Calculations on an O atom (bonded to 2 Si at 1.61 to 1.62 Å with an angle of 140°; 6.2 Å into the amorphous SiO2 from the interface) in a stack of amorphous SiO2 on (010) β-Ga2O3 with HSE06 ΔSCF (remark: atoms' shifts narrowly missed their lab check; one small model of the interface; includes this model's interface dipole) yield a core-level O 1s binding-energy shift (relative to the mean line inside the β-Ga2O3) of 1.03 eV.